Simulation summary

With r2SCAN, we obtain for Tb2RhAl3 [R-3m] a phonon-limited resistivity at 300 K along the best direction in r2SCAN of 26.30 μΩ cm, a ratio of the highest to the lowest resistivity by direction in r2SCAN of 1.21, a phonon-limited resistivity at 77 K by Ziman's formula of 4.98 μΩ cm, a rise of the phonon-limited resistivity with temperature at 300 K in r2SCAN of 0.363 % per K, a Drude lifetime of the electrons at 300 K in r2SCAN of 11.0 fs and a plasma energy in r2SCAN of 3.86 eV.